Computed values

Task: estimate the r2SCAN result for Ca13Ni2Zn4 (Immm).
Answer: ρ 2.47 g/cc, cohesive energy 2.30 eV per atom and electronic density of states at the Fermi level N(EF) 0.77 per eV per atom

Task: estimate the r2SCAN result for Pd6In5 (P3m1).
Answer: ρ 10.08 g/cc, E_compound − E_competing phases 43 meV atom⁻¹, cohesive energy 3.86 eV per atom and electronic density of states at the Fermi level N(EF) 0.40 per eV per atom